Within r2SCAN+rVV10, trigonal Ta2C (01-11) on a cubic CaO (100) substrate, fit 2 (remark: this method failed a lab check: work of separation) is found to have a work of separation W_sep of 0.981 J m⁻². Within r2SCAN+rVV10, a film of Cr (110) on baddeleyite-type ZrO2 (001) (remark: this method failed a lab check: a work of adhesion's change between two substrates) is found to have a work of separation W_sep of 2.18 J m⁻², an adhesion work (no more than twice the surface energy of the metal) of 2.18 J m⁻² and a wetting angle θ of 108 °.